Within SevenNet-l3i5 (machine-learned potential), Hf2Mn3Ga (space group P63/mmc) is found to have a lowest ω_opt(Γ) (< 0 if imaginary) of 49.42 cm⁻¹.
Within DFT-PBEsol, CoCu5Al4 (space group C2/m) is found to have a lowest ω_opt(Γ) (< 0 if imaginary) of 95.93 cm⁻¹.